Relaxed structures from a DFT study of an In vacancy near the interface of HfO2 on In-terminated InAs(001)

They can include metastable forms and reference structures, such as a clean host or a free molecule. Learned potentials proposed many of the starting structures, and made any amorphous part.

A periodic cell (As40H2Hf42In47O95, charge -1), relaxed in r2SCAN:
226
Lattice="12.2171 0 0 0 12.2171 0 -0.5656 0.4822 28.2393" pbc="T T T"
O 1.125 0.075 0.025
H 4.538 5.232 0.07
In 5.733 9.606 0.055
In 5.718 3.514 0.282
In 3.284 0.61 0.438
In 11.819 3.14 0.368
In 8.711 6.982 0.436
In 9.216 12.1 0.605
In 3.138 6.297 0.745
As 0.223 10.78 0.743
As 10.716 8.127 1.626
As 7.401 5.017 1.722
As 1.262 4.726 1.778
As 4.442 8.189 1.933
As 7.358 10.811 1.859
As 10.413 1.737 1.972
As 4.694 1.817 2.24
In 2.538 9.9 2.982
In 12.086 12.084 3.142
In 11.945 6.422 3.236
In 8.862 3.431 3.313
In 9.026 9.251 3.304
In 2.782 3.23 3.399
In 5.883 6.477 3.353
In 6.048 0.078 3.612
As 1.396 7.941 4.677
As 1.255 1.577 4.773
As 10.513 4.824 4.827
As 4.337 4.858 4.827
As 7.515 1.806 4.94
As 7.475 7.849 4.931
As 4.353 10.786 4.901
As 10.464 10.864 4.862
In 2.878 0.183 6.339
In 12.036 3.213 6.294
In 2.792 6.401 6.306
In 12.052 9.305 6.297
In 9.032 0.217 6.416
In 5.86 3.307 6.358
In 8.99 6.295 6.401
In 5.925 9.365 6.434
As 10.563 1.726 7.925
As 4.337 1.762 7.894
As 1.299 4.814 7.863
As 7.403 4.806 7.912
As 4.37 7.817 7.916
As 10.525 7.827 7.906
As 1.363 10.834 7.872
As 7.492 10.884 7.955
In 8.988 3.277 9.349
In 5.871 0.197 9.369
In 2.82 3.304 9.41
In 2.87 9.334 9.449
In -0.16 12.329 9.391
In 5.874 6.317 9.459
In 12.022 6.326 9.462
In 9.009 9.302 9.471
As 7.45 1.739 10.816
As 1.295 1.713 10.902
As 4.303 4.846 11.006
As 10.426 4.822 10.961
As 1.341 7.845 11.049
As 7.425 7.802 11.028
As 10.657 10.727 10.985
As 4.434 10.839 10.962
In 8.96 12.292 12.175
In 5.983 3.325 12.319
In 11.933 3.217 12.384
In 2.838 12.381 12.362
In 2.796 6.343 12.645
In 8.933 6.297 12.597
In 5.957 9.356 12.59
In -0.012 9.366 12.758
As 4.496 1.691 13.684
As 10.238 1.701 13.742
As 7.716 10.835 13.929
As 1.239 4.611 14.04
As 7.339 4.713 14.134
As 10.578 7.677 14.174
As 4.307 7.958 14.186
As 1.533 11.07 14.231
In 5.988 12.363 15.132
In 3.077 3.169 15.248
In 11.836 0.418 15.302
In 8.528 2.75 15.486
In 11.52 5.571 15.531
In 5.595 6.101 15.515
In 9.372 9.478 15.658
In 3.234 9.716 15.945
O 11.084 10.771 16.014
O 10.084 4.15 16.14
O 3.919 4.904 16.09
O 5.144 10.816 16.24
O 6.673 1.702 16.456
O 2.734 1.712 16.635
O -0.143 1.98 16.802
H 8.238 9.258 16.94
O 9.416 1.716 17.165
O 1.58 9.233 17.306
O 10.921 8.306 17.598
O 11.79 5.355 17.712
O 5.616 6.328 17.678
O 8.422 6.509 17.682
Hf -0.273 10.069 17.713
Hf 10.714 3.217 17.827
O 4.133 9.03 17.818
Hf 1.456 1.674 18.043
Hf 3.869 5.284 18.096
Hf 5.672 10.356 18.189
Hf 5.829 1.806 18.279
O 4.699 3.361 18.337
O 0.798 11.915 18.287
Hf 10.229 6.694 18.523
O 7.528 11.37 18.46
O 4.902 12.279 18.517
O 2.281 3.91 18.578
O 10.121 10.857 18.554
Hf 9.071 0.466 18.744
O 2.287 6.531 18.713
Hf 7.077 6.797 19.027
O 6.903 8.87 19.006
Hf 2.582 8.661 19.089
O 0.107 3.086 19.215
O 9.741 4.566 19.168
O 7.546 1.995 19.265
Hf 0.766 5.155 19.454
O 10.026 2.088 19.639
O 2.611 1.282 19.69
O 0.469 9.578 19.669
Hf 8.647 9.934 19.699
O 2.909 10.575 19.757
O 9.013 7.748 19.886
O 11.742 6.835 20.004
O 4.357 5.114 20.078
O 7.238 5.052 20.112
O 4.327 7.913 20.215
Hf 3.461 3.212 20.262
Hf 8.463 3.46 20.32
O 5.349 10.457 20.261
Hf 1.203 11.457 20.38
O 5.041 1.893 20.463
Hf 4.237 12.12 20.483
O 9.012 11.809 20.627
O 11.746 12.53 20.569
O 2.137 4.912 21.01
Hf 11.531 2.371 21.106
O 1.821 7.834 21.155
O 10.218 9.518 21.214
Hf -0.08 8.397 21.288
O -0.285 4.532 21.437
Hf 3.461 6.506 21.447
O 6.872 7.299 21.484
Hf 5.625 8.914 21.525
O 7.675 9.767 21.71
O 1.248 2.512 21.798
O 2.619 12.126 21.825
O 9.714 3.251 21.985
Hf 10.516 11.534 22.042
O 5.764 12.336 21.966
O 6.981 3.263 22.054
O 8.867 5.869 22.101
Hf 8.868 7.978 22.052
O 0.367 10.427 22.156
O 3.708 2.92 22.323
Hf 6.908 5.285 22.315
O 5.005 5.585 22.523
Hf 5.496 1.952 22.637
O 11.183 1.182 22.708
O 10.845 7.428 22.692
Hf 10.561 5.122 22.848
O 4.226 8.027 22.798
Hf 1.413 4.438 22.885
O 8.932 12.393 23.133
Hf 2.291 1.396 23.193
O 5.584 10.07 23.277
Hf 7.143 11.428 23.268
O 2.75 5.814 23.369
Hf 9.731 1.958 23.906
O 0.115 5.608 23.906
O 8.594 8.09 24.017
O 10.704 10.663 23.971
O 4.051 1.022 24.076
O 11.051 3.508 24.144
O 6.692 1.085 24.157
O 1.776 3.08 24.337
Hf 0.612 10.557 24.317
O 0.972 12.605 24.316
O 6.803 5.342 24.366
Hf 4.624 6.106 24.459
Hf 4.236 9.189 24.576
O 9.805 5.713 24.713
O 0.287 8.562 24.665
O 2.668 10.49 24.745
Hf 10.524 7.807 24.906
O 8.375 3.05 24.956
O 7.86 10.627 25.001
O 5.796 7.809 25.067
O 3.283 7.52 25.29
O 10.556 0.991 25.454
O 4.162 4.54 25.551
Hf 11.55 4.728 25.757
Hf 7.462 8.693 25.752
Hf 8.173 4.915 25.927
Hf 1.347 7.224 25.882
Hf 9.831 11.204 25.871
Hf 3.924 12.144 25.944
Hf 7.016 1.827 26.047
O 5.049 10.371 26.048
O 9.692 9.159 26.149
O -0.176 11.138 26.095
Hf 0.284 0.942 26.225
Hf 2.553 3.581 26.179
O 1.386 5.21 26.275
O 11.527 6.744 26.267
O 2.35 1.309 26.38
O 5.264 1.189 26.618
O 8.103 6.825 26.605
O 8.248 0.482 26.759
O 0.11 2.985 26.771
O 6.834 3.677 27.006
O 9.971 4.434 27.033
O 1.637 7.945 27.573
O 6.963 8.981 27.685
O 3.262 3.207 27.941
O 3.561 11.571 27.867
O 10.309 11.563 27.95

A periodic cell (As40H2Hf42In47O95, charge -1), relaxed in r2SCAN:
226
Lattice="12.2171 0 0 0 12.2171 0 -0.5656 0.4822 28.2393" pbc="T T T"
In 5.779 9.625 0.02
H 4.565 5.257 0.052
O 1.39 0.021 0.209
In 5.758 3.6 0.259
In 3.492 0.672 0.425
In 11.822 3.11 0.365
In 8.753 7.003 0.42
In 9.193 11.999 0.518
In 3.117 6.271 0.726
As 0.827 10.799 1.294
As 10.768 8.173 1.574
As 7.459 5.033 1.733
As 1.252 4.714 1.78
As 10.368 1.678 1.905
As 4.52 8.124 1.867
As 7.337 10.824 1.877
As 4.774 1.905 2.272
In 2.739 9.742 3.017
In 11.908 6.432 3.189
In 12.059 0.08 3.277
In 8.897 3.409 3.303
In 9.06 9.279 3.254
In 2.812 3.264 3.393
In 5.941 6.469 3.369
In 6.087 0.135 3.615
As 1.365 7.968 4.645
As 10.516 4.842 4.825
As 4.352 4.894 4.832
As 1.288 1.688 4.851
As 7.504 7.899 4.914
As 4.351 10.868 4.893
As 10.454 10.905 4.86
As 7.544 1.835 4.974
In 12.031 3.287 6.347
In 2.81 6.455 6.288
In 12.048 9.359 6.289
In 2.861 0.22 6.381
In 9.037 0.234 6.445
In 5.868 3.338 6.365
In 8.988 6.322 6.392
In 5.918 9.382 6.409
As 4.349 1.79 7.902
As 10.572 1.75 7.942
As 7.413 4.834 7.915
As 1.317 4.882 7.872
As 4.377 7.85 7.915
As 10.534 7.854 7.89
As 1.361 10.851 7.887
As 7.472 10.903 7.949
In 5.87 0.217 9.386
In 2.822 3.337 9.41
In 8.988 3.297 9.361
In -0.161 12.35 9.411
In 5.879 6.339 9.461
In 12.02 6.366 9.475
In 9.003 9.317 9.46
In 2.875 9.353 9.463
As 7.451 1.756 10.823
As 1.302 1.738 10.902
As 10.429 4.843 10.961
As 4.306 4.868 11.008
As 7.426 7.821 11.028
As 10.648 10.74 10.982
As 4.434 10.857 10.972
As 1.344 7.867 11.06
In 8.948 12.295 12.186
In 5.979 3.339 12.327
In 11.928 3.229 12.388
In 2.834 12.399 12.372
In 8.925 6.306 12.601
In 5.961 9.374 12.601
In 2.792 6.353 12.656
In -0.021 9.382 12.768
As 4.502 1.696 13.691
As 10.233 1.708 13.74
As 7.73 10.827 13.946
As 1.242 4.61 14.041
As 7.342 4.715 14.139
As 10.582 7.669 14.173
As 4.308 7.965 14.185
As 1.524 11.084 14.234
In 5.992 12.357 15.134
In 11.82 0.42 15.311
In 3.073 3.162 15.259
In 8.519 2.738 15.499
In 11.514 5.553 15.532
In 5.592 6.102 15.515
In 9.393 9.437 15.704
In 3.226 9.717 15.949
O 11.08 10.769 16.017
O 10.073 4.138 16.142
O 3.914 4.905 16.079
O 5.137 10.812 16.234
O 6.674 1.7 16.455
O 2.715 1.695 16.628
O -0.149 1.979 16.799
H 8.191 9.26 16.925
O 9.415 1.697 17.17
O 1.572 9.228 17.299
O 10.898 8.305 17.572
O 11.785 5.341 17.705
O 5.608 6.323 17.671
O 8.417 6.497 17.669
Hf -0.275 10.069 17.719
Hf 10.706 3.206 17.835
O 4.125 9.026 17.813
Hf 1.444 1.663 18.045
Hf 3.858 5.277 18.09
Hf 5.668 10.346 18.187
Hf 5.828 1.799 18.285
O 4.69 3.349 18.321
O 0.779 11.907 18.287
Hf 10.224 6.685 18.514
O 7.522 11.362 18.47
O 4.897 12.271 18.512
O 2.271 3.901 18.564
O 10.112 10.843 18.561
O 2.279 6.522 18.706
Hf 9.069 0.453 18.76
Hf 7.073 6.782 19.021
O 6.895 8.858 19.006
Hf 2.574 8.65 19.088
O 0.1 3.071 19.221
O 9.74 4.56 19.168
O 7.545 1.986 19.27
Hf 0.755 5.141 19.456
O 10.021 2.081 19.64
O 2.606 1.28 19.686
O 0.462 9.558 19.663
Hf 8.635 9.924 19.713
O 2.893 10.569 19.751
O 9.006 7.734 19.871
O 11.74 6.828 19.987
O 7.232 5.034 20.095
O 4.353 5.106 20.064
Hf 3.455 3.201 20.25
O 4.317 7.904 20.206
Hf 8.465 3.45 20.329
O 5.333 10.442 20.251
O 5.036 1.882 20.448
Hf 1.186 11.436 20.395
Hf 4.221 12.106 20.476
O 9.004 11.797 20.648
O 11.731 12.514 20.578
O 2.135 4.891 20.999
Hf 11.515 2.344 21.121
O 1.819 7.818 21.147
O 10.215 9.496 21.211
Hf -0.082 8.384 21.292
O -0.288 4.522 21.434
Hf 3.457 6.493 21.438
O 6.865 7.274 21.463
Hf 5.626 8.9 21.515
O 7.671 9.74 21.701
O 1.223 2.491 21.814
O 2.601 12.117 21.823
O 6.965 3.25 22.036
O 9.719 3.223 21.991
Hf 8.867 7.944 22.036
O 5.749 12.317 21.951
O 8.867 5.831 22.081
O 0.377 10.409 22.146
Hf 10.514 11.501 22.07
O 3.686 2.896 22.307
Hf 6.899 5.268 22.302
O 4.993 5.555 22.512
Hf 5.476 1.939 22.611
O 11.184 1.149 22.733
O 10.844 7.393 22.672
Hf 10.551 5.076 22.849
O 4.233 8.002 22.789
Hf 1.413 4.421 22.877
Hf 2.253 1.369 23.21
O 8.942 12.351 23.193
O 5.578 10.056 23.263
Hf 7.129 11.426 23.284
O 2.74 5.809 23.358
O 0.111 5.574 23.909
Hf 9.775 1.895 24
O 8.579 8.04 23.989
O 10.742 10.601 23.961
O 4.026 1 24.064
O 6.658 1.078 24.13
O 11.059 3.473 24.16
O 1.79 3.075 24.331
O 6.799 5.332 24.351
Hf 4.622 6.089 24.445
Hf 0.594 10.536 24.35
O 0.976 12.593 24.402
O 0.312 8.522 24.644
Hf 4.239 9.169 24.566
O 9.808 5.69 24.708
O 2.678 10.477 24.742
O 8.372 3.046 24.929
Hf 10.539 7.776 24.874
O 7.817 10.6 25.018
O 5.794 7.788 25.057
O 3.286 7.499 25.286
O 10.6 0.944 25.537
O 4.153 4.518 25.527
Hf 7.477 8.657 25.734
Hf 11.561 4.688 25.762
Hf 8.182 4.91 25.905
Hf 1.351 7.189 25.866
Hf 9.777 11.166 25.933
Hf 3.906 12.117 25.917
Hf 6.937 1.884 26.003
O 5.046 10.361 26.034
O 9.66 9.074 26.099
Hf 2.556 3.546 26.173
O 11.536 6.712 26.249
O -0.143 11.07 26.153
O 1.389 5.172 26.289
Hf 0.316 0.82 26.369
O 2.361 1.294 26.41
O 5.202 1.208 26.6
O 8.082 6.791 26.623
O 8.158 0.587 26.703
O 0.122 2.924 26.812
O 6.813 3.726 26.992
O 9.98 4.409 27.033
O 1.634 7.923 27.559
O 6.971 8.974 27.674
O 10.023 11.323 27.846
O 3.341 3.227 27.925
O 3.611 11.559 27.878

A periodic cell (As40H2Hf42In47O95, charge -2, net moment 1 μB), relaxed in r2SCAN:
226
Lattice="12.2171 0 0 0 12.2171 0 -0.5656 0.4822 28.2393" pbc="T T T"
In 5.73 9.49 0.001
O 1.036 12.11 0.06
In 5.862 3.307 0.25
In 3.5 5.982 0.262
In 11.853 3.175 0.393
In 8.656 6.912 0.397
In 9.117 12.04 0.568
As 0.067 10.591 0.719
In 2.943 11.724 1.163
As 1.368 4.789 1.615
As 10.635 8.085 1.594
As 7.377 4.931 1.705
As 4.472 1.593 1.849
As 4.464 7.925 1.793
As 7.286 10.755 1.836
As 10.336 1.717 1.858
In 11.995 6.377 3.083
In 2.888 9.581 3.123
In 11.904 12.097 3.074
In 2.782 3.156 3.178
In 8.873 3.404 3.3
In 8.96 9.208 3.286
In 5.972 0.187 3.444
In 5.877 6.373 3.358
As 1.248 1.526 4.627
As 1.336 7.947 4.617
As 4.286 4.753 4.739
As 10.558 4.82 4.746
As 10.385 10.838 4.836
As 7.465 1.799 4.873
As 7.448 7.788 4.911
As 4.442 10.838 4.909
In 12.05 3.167 6.201
In 2.799 6.364 6.218
In 2.825 0.17 6.282
In 5.831 3.288 6.326
In 12.013 9.334 6.275
In 8.96 0.208 6.376
In 9.013 6.256 6.355
In 5.942 9.329 6.435
As 4.308 1.732 7.839
As 10.544 1.714 7.844
As 1.288 4.795 7.776
As 1.348 10.825 7.838
As 7.402 4.783 7.86
As 4.347 7.783 7.863
As 10.522 7.809 7.863
As 7.472 10.874 7.94
In 5.839 0.185 9.349
In 8.988 3.262 9.315
In 2.812 3.301 9.358
In 5.876 6.299 9.422
In 12.023 6.299 9.418
In 2.854 9.306 9.419
In 9.004 9.29 9.445
In -0.186 12.335 9.353
As 7.436 1.73 10.779
As 1.284 1.715 10.857
As 10.42 4.813 10.928
As 10.644 10.729 10.948
As 4.409 10.823 10.936
As 4.299 4.83 10.964
As 1.323 7.825 11.016
As 7.413 7.796 10.995
In 8.958 12.3 12.155
In 5.987 3.328 12.304
In 2.816 12.38 12.344
In 11.926 3.21 12.367
In 2.8 6.34 12.621
In 8.914 6.285 12.583
In 5.939 9.343 12.575
In -0.021 9.368 12.737
As 4.485 1.695 13.664
As 10.231 1.703 13.737
As 7.701 10.842 13.9
As 1.231 4.614 14.023
As 7.323 4.711 14.139
As 10.569 7.677 14.157
As 4.292 7.957 14.188
As 1.527 11.07 14.227
In 5.986 12.381 15.129
In 3.073 3.181 15.24
In 11.843 0.432 15.297
In 8.513 2.744 15.489
In 11.507 5.567 15.53
In 5.572 6.099 15.533
In 9.37 9.503 15.627
In 3.234 9.733 15.948
O 11.075 10.79 16.025
O 3.899 4.899 16.132
O 10.067 4.153 16.15
O 5.167 10.83 16.249
O 6.638 1.696 16.487
O 2.721 1.735 16.638
O -0.16 1.992 16.816
H 8.253 9.296 16.929
O 9.396 1.726 17.189
O 1.571 9.237 17.324
O 10.915 8.322 17.61
O 11.778 5.357 17.729
O 5.604 6.323 17.71
O 8.416 6.518 17.694
Hf -0.277 10.085 17.721
Hf 10.697 3.229 17.84
O 4.125 9.058 17.83
Hf 1.445 1.69 18.046
Hf 3.872 5.269 18.143
Hf 5.673 10.371 18.192
Hf 5.816 1.81 18.31
O 0.798 11.925 18.284
O 4.679 3.354 18.372
Hf 10.229 6.705 18.524
O 7.523 11.39 18.487
O 4.885 12.284 18.543
O 2.266 3.904 18.627
O 10.117 10.881 18.575
O 2.282 6.526 18.731
Hf 9.067 0.485 18.771
Hf 7.07 6.807 19.041
O 6.908 8.883 18.999
Hf 2.575 8.665 19.095
O 0.092 3.091 19.227
O 9.729 4.577 19.189
O 7.532 2.005 19.305
Hf 0.756 5.166 19.478
O 2.574 1.249 19.703
O 10.016 2.105 19.665
O 0.455 9.607 19.68
Hf 8.646 9.947 19.703
O 2.902 10.564 19.803
O 9.014 7.761 19.89
O 11.737 6.852 20.011
O 4.338 5.088 20.14
O 7.223 5.056 20.125
O 4.341 7.884 20.195
Hf 3.407 3.207 20.327
O 5.349 10.461 20.269
Hf 8.46 3.471 20.351
Hf 1.211 11.498 20.383
O 4.993 1.895 20.505
Hf 4.226 12.116 20.51
O 11.727 12.543 20.558
O 8.997 11.82 20.661
Hf 11.544 2.381 21.117
O 2.115 4.952 21.053
O 1.816 7.856 21.146
O 10.221 9.531 21.222
Hf -0.082 8.425 21.291
O -0.289 4.53 21.438
Hf 3.446 6.537 21.477
O 6.874 7.309 21.472
Hf 5.612 8.919 21.518
O 7.685 9.771 21.708
O 1.289 2.539 21.789
O 2.616 12.16 21.86
O 9.725 3.238 22.011
Hf 8.866 7.976 22.038
Hf 10.53 11.542 22.045
O 5.77 12.342 21.968
O 6.953 3.278 22.071
O 8.853 5.855 22.099
O 0.369 10.461 22.162
Hf 6.887 5.3 22.324
O 3.714 2.954 22.384
O 5.007 5.699 22.583
O 11.26 1.172 22.731
Hf 5.483 1.957 22.661
O 10.831 7.42 22.672
O 4.144 8.154 22.74
Hf 10.562 5.13 22.836
Hf 1.415 4.454 22.934
Hf 7.168 11.422 23.228
O 8.969 12.423 23.177
Hf 2.295 1.429 23.251
O 5.626 10.073 23.281
O 2.748 5.839 23.413
O 0.105 5.658 23.896
Hf 9.826 1.945 23.951
O 8.597 8.061 24.006
O 10.709 10.671 23.964
O 4.045 1.014 24.126
O 11.122 3.516 24.129
O 6.675 1.063 24.159
Hf 0.629 10.568 24.335
O 1.773 3.109 24.377
O 6.813 5.298 24.381
O 1.037 12.608 24.415
Hf 4.613 6.042 24.546
O 0.27 8.563 24.621
Hf 4.246 9.21 24.561
O 9.808 5.683 24.703
O 2.65 10.457 24.77
Hf 10.53 7.789 24.894
O 8.417 3.012 24.951
O 5.809 7.804 25.014
O 7.885 10.607 24.96
O 3.311 7.525 25.263
O 4.17 4.347 25.432
O 10.622 0.996 25.519
Hf 7.464 8.682 25.706
Hf 11.575 4.713 25.756
Hf 1.356 7.189 25.771
Hf 9.845 11.185 25.834
Hf 8.206 4.894 25.907
Hf 7.046 1.79 26.009
O 5.076 10.41 26.03
O 9.703 9.146 26.127
O -0.187 11.109 26.108
Hf 3.922 12.213 26.055
O 1.393 5.178 26.183
O 11.533 6.731 26.247
Hf 0.35 0.932 26.323
Hf 2.576 3.533 26.309
O 2.403 1.413 26.49
O 8.11 6.802 26.573
O 5.293 1.224 26.712
O 8.266 12.655 26.71
O 0.144 2.974 26.82
O 6.892 3.628 26.991
O 9.997 4.424 27.033
O 1.684 7.8 27.496
H 4.503 6.368 27.569
O 6.965 8.938 27.65
O 3.516 11.388 27.862
O 3.273 4.168 28.05
O 10.216 11.451 27.986

A periodic cell (As40H2Hf42In47O95, charge -3), relaxed in r2SCAN:
226
Lattice="12.2171 0 0 0 12.2171 0 -0.5656 0.4822 28.2393" pbc="T T T"
In 5.735 9.496 0.007
O 1.035 12.115 0.062
In 3.526 5.992 0.238
In 5.869 3.281 0.268
In 11.861 3.181 0.407
In 8.663 6.922 0.4
In 9.119 12.045 0.57
As 0.064 10.587 0.724
In 2.935 11.718 1.169
As 1.379 4.803 1.604
As 10.642 8.094 1.596
As 7.383 4.934 1.693
As 4.475 7.917 1.787
As 7.29 10.761 1.836
As 4.464 1.586 1.853
As 10.339 1.718 1.855
In 12 6.378 3.081
In 2.877 9.568 3.111
In 11.911 12.1 3.073
In 2.782 3.168 3.176
In 8.875 3.41 3.295
In 8.965 9.213 3.29
In 5.973 0.188 3.449
In 5.89 6.371 3.357
As 1.255 1.528 4.615
As 1.336 7.947 4.612
As 4.295 4.757 4.731
As 10.562 4.821 4.735
As 10.39 10.844 4.831
As 7.468 1.807 4.861
As 7.454 7.789 4.907
As 4.441 10.825 4.891
In 12.059 3.17 6.195
In 2.803 6.367 6.213
In 2.834 0.167 6.271
In 5.837 3.292 6.323
In 12.016 9.338 6.274
In 8.962 0.217 6.37
In 9.023 6.259 6.353
In 5.944 9.333 6.433
As 4.313 1.732 7.822
As 10.548 1.724 7.833
As 1.295 4.797 7.762
As 1.353 10.83 7.829
As 7.41 4.787 7.852
As 4.351 7.785 7.857
As 10.528 7.812 7.857
As 7.473 10.885 7.923
In 5.844 0.192 9.342
In 2.82 3.302 9.348
In 8.996 3.269 9.317
In -0.182 12.343 9.347
In -0.183 6.302 9.411
In 5.884 6.303 9.421
In 2.856 9.308 9.418
In 9.002 9.3 9.432
As 1.292 1.721 10.848
As 7.438 1.738 10.773
As 10.431 4.822 10.925
As 10.644 10.736 10.932
As 4.412 10.831 10.929
As 4.308 4.828 10.955
As 1.325 7.829 11.013
As 7.419 7.806 10.985
In 8.977 12.319 12.145
In 6.004 3.345 12.309
In 2.816 12.382 12.345
In 11.937 3.215 12.365
In 2.812 6.346 12.616
In 8.913 6.289 12.583
In 5.935 9.34 12.568
In -0.018 9.383 12.733
As 4.49 1.704 13.659
As 10.242 1.713 13.743
As 7.699 10.857 13.878
As 1.233 4.628 14.024
As 7.33 4.719 14.156
As 10.571 7.691 14.156
As 4.294 7.965 14.198
As 1.536 11.074 14.239
In 5.994 12.393 15.129
In 3.073 3.187 15.235
In 11.861 0.443 15.293
In 8.509 2.736 15.489
In 11.496 5.571 15.531
In 5.568 6.102 15.543
In 9.359 9.536 15.592
In 3.245 9.748 15.951
O 11.073 10.806 16.037
O 10.059 4.156 16.167
O 3.894 4.896 16.157
O 5.206 10.836 16.263
O 6.622 1.688 16.515
O 2.725 1.752 16.65
O -0.16 2.007 16.831
H 8.284 9.322 16.933
O 9.395 1.725 17.209
O 1.568 9.239 17.343
O 10.921 8.329 17.637
O 11.774 5.361 17.749
O 5.599 6.326 17.736
O 8.415 6.525 17.709
Hf -0.28 10.092 17.724
Hf 10.691 3.233 17.848
O 4.126 9.073 17.845
Hf 1.445 1.703 18.052
Hf 3.876 5.265 18.161
Hf 5.68 10.378 18.198
Hf 5.81 1.809 18.328
O 0.8 11.934 18.293
O 4.675 3.354 18.398
Hf 10.23 6.711 18.532
O 7.526 11.397 18.513
O 10.12 10.893 18.594
O 4.879 12.283 18.562
O 2.262 3.903 18.651
O 2.283 6.527 18.745
Hf 9.068 0.492 18.789
O 6.914 8.888 19.008
Hf 7.068 6.813 19.054
Hf 2.573 8.67 19.099
O 0.085 3.098 19.243
O 9.723 4.58 19.206
O 7.526 2.009 19.327
Hf 0.752 5.173 19.487
O 2.562 1.239 19.714
O 10.011 2.111 19.688
O 0.45 9.621 19.692
Hf 8.652 9.952 19.711
O 2.902 10.56 19.828
O 9.019 7.766 19.904
O 11.736 6.857 20.027
O 7.218 5.063 20.143
O 4.331 5.081 20.17
O 4.349 7.877 20.203
O 5.352 10.462 20.283
Hf 3.391 3.209 20.354
Hf 8.457 3.478 20.366
Hf 1.214 11.515 20.38
O 4.975 1.896 20.532
Hf 4.225 12.113 20.526
O 11.725 12.552 20.569
O 8.997 11.823 20.684
Hf 11.544 2.391 21.126
O 2.106 4.97 21.071
O 1.816 7.866 21.153
O 10.223 9.539 21.236
Hf -0.081 8.436 21.296
O -0.291 4.533 21.456
Hf 3.443 6.546 21.49
O 6.878 7.316 21.483
Hf 5.611 8.922 21.525
O 7.689 9.775 21.718
O 1.303 2.55 21.789
O 2.616 12.168 21.875
O 9.723 3.245 22.028
Hf 8.868 7.981 22.046
O 5.777 12.346 21.976
O 6.945 3.286 22.088
O 8.849 5.859 22.116
Hf 10.538 11.55 22.055
O 0.37 10.474 22.173
Hf 6.883 5.309 22.336
O 3.714 2.972 22.41
O 5.01 5.735 22.607
O 11.27 1.183 22.744
Hf 5.479 1.961 22.673
O 10.83 7.425 22.682
O 4.126 8.187 22.739
Hf 10.561 5.138 22.849
Hf 1.415 4.464 22.949
Hf 7.178 11.425 23.223
O 8.979 12.432 23.196
Hf 2.295 1.438 23.261
O 5.637 10.079 23.292
O 2.749 5.844 23.432
O 0.106 5.671 23.91
Hf 9.833 1.954 23.962
O 8.599 8.065 24.015
O 10.713 10.675 23.972
O 4.046 1.018 24.133
O 11.128 3.527 24.142
O 6.678 1.068 24.163
Hf 0.634 10.575 24.34
O 1.766 3.113 24.39
O 6.811 5.3 24.397
O 1.041 12.614 24.426
Hf 4.613 6.043 24.573
O 0.271 8.57 24.625
Hf 4.248 9.218 24.564
O 9.81 5.689 24.716
O 2.654 10.467 24.781
Hf 10.531 7.795 24.901
O 8.422 3.018 24.958
O 5.809 7.812 25.016
O 7.89 10.612 24.961
O 3.31 7.537 25.263
O 4.17 4.332 25.431
O 10.627 1.005 25.531
Hf 7.464 8.691 25.708
Hf 11.577 4.721 25.77
Hf 1.356 7.193 25.768
Hf 9.847 11.192 25.838
Hf 8.207 4.898 25.92
Hf 7.049 1.793 26.011
O 5.082 10.418 26.036
O 9.704 9.153 26.132
O -0.184 11.115 26.112
Hf 3.925 12.215 26.063
O 1.399 5.185 26.19
Hf 0.353 0.938 26.333
Hf 2.577 3.536 26.32
O 11.535 6.74 26.257
O 2.408 1.42 26.499
O 8.111 6.809 26.575
O 5.297 1.227 26.719
O 8.268 12.657 26.709
O 0.15 2.981 26.829
O 6.897 3.626 26.998
O 9.999 4.43 27.044
H 4.498 6.392 27.487
O 1.687 7.807 27.492
O 6.971 8.947 27.651
O 3.515 11.391 27.866
O 10.214 11.453 27.986
O 3.289 4.188 28.052
